First-principles data

Within DD-RSH-CAM, Zr on In's site in wurtzite InSb (P63mc) is found to have a transition level above valence band (+1/0) of 0.45 eV and a transition level below conduction band (+1/0) of 0.00 eV.

Migration of the Cl vacancy in CaBiO2Cl (P21/m) (ion charge: -1, path: the easiest that leads in all three directions) was studied in r²SCAN on a learned potential's paths, where its migration barrier in all three directions equals 4.76 eV.

Within r²SCAN, a (10-11)-oriented surface of L1₁-ordered PtCu (outermost layer Pt, subsurface Cu and, on the other side, outermost layer Cu, subsurface Pt) is found to have a mean surface energy of 2.08 J/m² and a mean tensile surface stress averaged over directions of 1.4 N/m.

Within r²SCAN with HSE06 band edges, Be substituting for Si in 4H-SiC (2b site (1/3, 2/3, 0.25), under the growth conditions most favorable for the defect) (remark: further charges may be stable) is found to have a formation energy with Fermi level at valence band top (charge -1) of 4.52 eV and a formation energy with Fermi level at valence band top (charge -2) of 5.77 eV.

Within r²SCAN with HSE06 band edges, a vacancy on the Mg sublattice in Na4MgTeO6 (C2) is found to have a zero phonon line (electron capture at charge -1) of 1.97 eV, a relaxation energy (electron capture at charge -1) of 1.31 eV, a mean phonon energy (electron capture at charge -1) of 57 meV, a lower bound on the Huang Rhys factor (electron capture at charge -1) of 22.9 and a classical barrier to nonradiative capture (electron capture at charge -1) of 0.08 eV.

A (110)-oriented surface of MgBeS2 (I-42d) (outermost layer S, subsurface MgBe) was studied in r²SCAN, where its outer atoms move out from slab middle (S) equals 0.04 Å.

N on O's site in LaNbO4 (I41/a) was studied in r²SCAN with HSE06 band edges (remark: further charges may be stable), where its emission width at 300 K (electron capture at charge 0) equals 0.66 eV.

A (110)-oriented surface of Rb2TeO3 (C2/m) (outermost layer O, subsurface Te, Rb and O, from the bulk band edges) was studied in HSE, where its electron affinity equals 1.0 eV.

Within r²SCAN, a (0001)-oriented surface of SrGaGe (P63/mmc) (outermost layer half a layer of Sr, subsurface Ge) is found to have a surface energy of 1.0 J/m2.

Within r²SCAN, Ti3O3N2 (Cmcm) is found to have a volume of 11 Å³/atom.

F substituting for Se in KCuZrSe3 (Cmcm) (8f site at (0, 0.38, 0.55), most favorable growth conditions for the defect) was studied in r²SCAN with HSE06 band edges (remark: further charges may be stable), where its formation energy with Fermi level at valence band top (charge +1) equals 0.53 eV.

The B–O complex (B_Ga–O_As) in GaAs was studied in HSE (remark: the host may rearrange around O_As(-1)), where its binding energy (positive if they attract) (B_Ga(0) + O_As(-1) → B_Ga–O_As(-1)) equals 0.72 eV.

A randomly mixed alloy of As2S2.688Se0.312 (P21/c) was studied in r²SCAN+rVV10, where its mixing energy equals 0.6 meV/atom, its interaction parameter equals 0.011 eV per shared site, its density equals 3.62 g/cm³ and its volume above Vegard's law equals 0.1 %.

A (001)-oriented surface of Mg2Sn2AsP3 (C2) (outermost layer half a layer of As, subsurface Mg) was studied in r²SCAN+rVV10, where its calculated gap at face equals 1.24 eV.

Within HSE, the Hf–Sr complex (Hf_La–Sr_La) in hexagonal La2O3 (P-3m1) is found to have a binding energy (positive if they attract) (Fermi level at mid-gap) of 0.20 eV.

Within r²SCAN+rVV10 with HSE06 band edges, antisite Tl on the Bi sublattice in TlBiS2 (R-3m) (remark: further charges may be stable) is found to have a transition level above valence band (0/-2) of 0.36 eV and a transition level below conduction band (0/-2) of 0.47 eV.